[transition-state theory on optB88-vdW//r²SCAN+rVV10 (no better than guessing on published processes)] bare Si0.5Ge0.5(100), with buckled dimers (p(2×2)) versus amorphous SiO2 with 4.1 OH per nm², initial uptake of SiHCl3 with no inhibitor, under 10 Pa of precursor (remark: r2SCAN+rVV10 missed its lab check on sticking probabilities; first steps on ideal surfaces, not a film's selectivity; one patch of a glass that a learned potential made; the limits are for a further step that takes 1 s or no time; the slab has a lower form; this approach missed its lab check on selectivity): low end of the range for log10 of the rate of uptake on bare SiGe normalised to that on SiO2 at 600 °C = 1.2, log10 uptake rate ratio (bare SiGe over SiO2, 600 °C, upper bound) = 2.8
[r²SCAN + T-matrix and Boltzmann transport] ZnInGaO4 (R3m), Au on In's site, ordered model, charge +2, no free-carrier scattering, 1e20 defects/cm³ (remark: this method missed its lab check on dopants that give free carriers; the defect's scattering is probably a little low; the change in the bonds probably reaches beyond the atoms calculated; the real, disordered material conducts heat much less well): in-plane (⊥ c) lattice thermal conductivity at 300 K = 22.8 W/mK, c-axis lattice thermal conductivity κL at 300 K = 17.4 W/mK
[rev-vdW-DF2] N2H4* → 2 NH2* on Cp-precovered Ru(0001) (1.3 Cp/nm²), slab cell with a surface area of 1.59 nm² (remark: this method missed its lab check on clean surfaces' barriers; any barrier to entering the layer is left out): saddle-point energy with respect to the gaseous reactant = -1.14 eV
[r²SCAN+rVV10] F-terminated m-HfO2(-111) (18.3 F nm⁻²), ligand transfer F* + BCl3 → Cl* + BFCl2, which hands Cl to a top Hf atom (originally bonded to 5 F and 3 O), 1.31 nm² slab cell (remark: this method missed its lab check on barriers; a lower path may exist; a surface atom is also pulled from its site; the product has a lower form; the starting site has a lower form; the surface is metastable, as it has a lower form): effective barrier including desorption, defined as the largest rise from any state to a later state = 1.00 eV